First-principles data

| Crystal | Space group | System | observed | Method | Remark | Result |
|---|---|---|---|---|---|---|
| rhombohedral Bi$_{2}$MnP$_{2}$I$_{2}$ | R$\bar{3}$m, no. 166 | freestanding sheet, 1L nanosheet | - | rev-vdW-DF2 | - | ΔE$_{f}$ -0.2 eV/atom |
| FeB-type TiSi | Pnma | (100) surface, 9.8 Å film | - | LDA | - | WF 3.3 eV |
| orthorhombic SnSiO$_{4}$ | Pmn2$_{1}$, no. 31 | (100) face, d$_{slab}$ = 4.5 Å | - | GGA-PBE | doubtful: the cell's symmetry or starting geometry may have kept it from a lower structure | E$_{vac}$ − E$_{VBM}$ 6.9 eV |
| Zr2Ta5C7 | P-1 | Hf substituting for Ta (site 1 of 3), 1 in 10 | - | r²SCAN | - | substitution energy E$_{sub}$ -1.0 eV |
| cubic Sn$_{3}$Y | Pm$\bar{3}$m, no. 221 | (111) face, d$_{slab}$ = 13.3 Å | - | LDA | - | E$_{surf}$ 0.6 J/m² |
| tetragonal TiHfO$_{4}$ | I$\bar{4}$m2, no. 119 | - | TiHfO4 (orthorhombic, Pbcn): optical gap = 3.42 eV (nanostructure, nanocrystalline sputtered film, allowed indirect transition, optical transmission) | HSEsol | - | theoretical band gap 3.7 eV |
| HfTi2SiO8 | Pm | - | - | GGA-PBEsol | - | theoretical band gap 1.8 eV |
| tetragonal GeTiO$_{4}$ | P$\bar{4}$2$_{1}$m, no. 113 | (100) face, d$_{slab}$ = 4.6 Å | - | LDA | doubtful: it includes the strain energy of another functional's geometry | E$_{surf}$ 1.1 J/m² |
| orthorhombic SnInAg | Amm2, no. 38 | (010) face, d$_{slab}$ = 3.5 Å | - | GGA-PBEsol | - | average nearest-neighbour interatomic distance 2.790 Å; height difference between the highest and lowest nuclei in the film 3.856 Å; closest atom–atom distance 2.783 Å |
| monoclinic Ga$_{2}$In$_{5}$AlTe$_{3}$Se$_{5}$ | Pm, no. 6 | - | - | r²SCAN+D3(BJ) | - | calculated density 5.214 g/cm^3; average nearest-neighbour interatomic distance 2.607 Å; a-axis length 7.005 Å; unit-cell parameter b 4.033 Å; lattice parameter c 17.11 Å; β angle of the conventional unit cell 90.28 degrees |
| Co3Au | Pm-3m | - | - | GGA-PBE | - | D(E) averaged from about 0.4 eV below to about 0.4 eV above E$_{F}$ 1.112 states/eV per atom; spin polarisation in the vicinity of the Fermi level -74.60 %; G$_{VRH}$ 92.48 GPa; Young's modulus E in the Hill approximation 237.9 GPa; frequency of the highest optical mode at Γ in the computed cell 223.0 cm-1; maximum spin magnetic moment on a single atom 1.803 μ_B |
| orthorhombic Nb$_{3}$Hf$_{2}$ | Fmmm, no. 69 | (010) face, d$_{slab}$ = 9.8 Å | - | GGA-PBEsol | doubtful: it includes the strain energy of another functional's geometry | E$_{surf}$ 2.0 J/m² |
| monoclinic Ga$_{4}$InAlN$_{6}$ | Cm, no. 8 | - | - | GGA-PBE | - | hole effective mass m$_{h}$* harmonically averaged over directions 0.432 m0; formation energy referenced to the P31m phases of AlIn$_{5}$N$_{6}$ and AlGa$_{5}$N$_{6}$ 17.61 meV atom⁻¹ |
| tetragonal Pb$_{3}$S$_{2}$Se | I4/mmm, no. 139 | - | - | GGA-PBEsol | - | V/N 27 Å^3/atom |
| tetragonal NiCoFe$_{2}$ | P4/mmm, no. 123 | - | - | GGA-PBEsol | - | ΔE$_{f}$ 0.0 eV/atom |
| orthorhombic GeSiO$_{4}$ | Cmmm, no. 65 | (010) face, d$_{slab}$ = 6.2 Å | - | rev-vdW-DF2 | doubtful: it includes the strain energy of another functional's geometry | E$_{surf}$ 1.1 J/m² |
| triclinic SnGe$_{4}$Si$_{7}$ | P1, no. 1 | Sn$_{Si}$[0] center (site 1 of 7), supercell of 24 atoms | - | r²SCAN | - | mean radial displacement of the defect's first coordination shell (positive outward) 0.147 Å; largest displacement magnitude among host-lattice atoms 0.204 Å |
| CuSnO2 | P4mm | Au substituting for Cu, 1 in 8 | - | PBE+D3(BJ) | doubtful | D(E) averaged from about 0.4 eV below to about 0.4 eV above E$_{F}$ 0.376 states/eV per atom |
| cubic ScN | - | (001) face, d$_{slab}$ = 4.5 Å | - | GGA-PBE | - | average nearest-neighbour interatomic distance 2.136 Å; height difference between the highest and lowest nuclei in the film 2.139 Å; closest atom–atom distance 2.136 Å |
| trigonal AlInN$_{2}$ | P3m1, no. 156 | Si$_{Al}$ center (site 1 of 2), 25% Si doping | - | GGA-PBEsol | - | theoretical E$_{LUMO}$ − E$_{HOMO}$ 0.000 eV |
| trigonal HfSeTe | P3m1, no. 156 | freestanding sheet, 3 monolayers | - | LDA+SOC | - | D(E) averaged from about 0.2 eV below to about 0.2 eV above E$_{F}$ 0.243 states/eV per atom |
| hexagonal Cu$_{2}$La | P6/mmm, no. 191 | (10$\bar{1}$1) face, d$_{slab}$ = 5.3 Å | - | AM05 | doubtful: it includes the strain energy of another functional's geometry | E$_{surf}$ 1.1 J/m² |
| hexagonal MoBaS$_{3}$ | P6$_{3}$/mmc, no. 194 | (10$\bar{1}$0) face, d$_{slab}$ = 11.5 Å | - | GGA-PBEsol | - | WF 3.7 eV |
| tetragonal Ca$_{2}$Ge | I4/mmm, no. 139 | Na$_{Ca}$ center, +1.5% biaxial strain in the (001) plane, 1/16 doping | - | SevenNet-l3i5 (machine-learned potential) | - | substitution energy E$_{sub}$ 0.8 eV |